DFT results

r2SCAN+D3(BJ) predicts that 1T-NbS2 has a density of states within about 0.2 eV of the Fermi level of 0.605 states/eV per atom and a mean Fermi velocity of 4.477 10⁵ m/s.
DFT-LDA predicts that tetragonal Cu2AuGaSe4 (space group #121) ((100)-plane biaxial strain: -1%) (remark: doubtful: the average over energy may be far from the value at the Fermi level itself, and can even change the other way) has a density of states within about 0.2 eV of the Fermi level of 0.608 states/eV per atom.
TPSS predicts that tetragonal Ta2Co2Al (space group #127) has a density of states within about 0.2 eV of the Fermi level of 0.622 states/eV per atom.
r2SCAN meta-GGA gives tetragonal TiRhCu2 (space group #139) a density of states within about 0.2 eV of the Fermi level of 0.401 states/eV per atom and a mean Fermi velocity of 3.952 10⁵ m/s.
BEEF-vdW predicts that hexagonal WTi2S6 (space group #187) has a density of states within about 0.2 eV of the Fermi level of 0.357 states/eV per atom.
r2SCAN meta-GGA gives hexagonal ScNi6Zn (space group #187) a density of states within about 0.2 eV of the Fermi level of 0.809 states/eV per atom, a spin polarisation near the Fermi level of -63.40 % and a largest spin moment on one atom of 0.392 μB.
TM predicts that hexagonal HfPdAs (space group #189) has a density of states within about 0.2 eV of the Fermi level of 0.626 states/eV per atom.
DFT-LDA gives tetragonal Mg3LiHg2 (space group #123) a density of states within about 0.2 eV of the Fermi level of 0.273 states/eV per atom.